AuTlSb (Pna21) / hybrid DFT (HSE06) / density of states N(E) averaged over approximately EF ± 0.4 eV 0.222 states/eV per atom
YMg₅ (#155), neutral interstitial C, 24-atom cell / DFT (LDA) / density of states N(E) averaged over approximately EF ± 0.4 eV 0.543 states/eV per atom
Ni₂Ir (#139), Pt-for-Ni substitution, 1 in 18 / optPBE-vdW / density of states N(E) averaged over approximately EF ± 0.4 eV 1.778 states/eV per atom
CuAu₅Ca₆ (#12) / r2SCAN+SOC / density of states N(E) averaged over approximately EF ± 0.4 eV 0.573 states/eV per atom
copper(I) antimonide (#221) / DFT (r2SCAN) / density of states N(E) averaged over approximately EF ± 0.4 eV 0.282 states/eV per atom
IrTa (#51), Nb-for-Ta substitution (site 2 of 2), 4.17% Nb / optB88-vdW (remark: doubtful: the cells may differ in a second way, such as a distortion that only some of them made, so their differences needn't come from the stated change) / density of states N(E) averaged over approximately EF ± 0.4 eV 0.662 states/eV per atom
kotulskite (PdTe) (P63/mmc), Ta substituting for Pd, 1 in 16 / optPBE-vdW / density of states N(E) averaged over approximately EF ± 0.4 eV 0.579 states/eV per atom
VWNb₃C₅ (#160), neutral Nb-on-vanadium antisite, 40-atom cell / DFT (r2SCAN) / density of states N(E) averaged over approximately EF ± 0.4 eV 0.403 states/eV per atom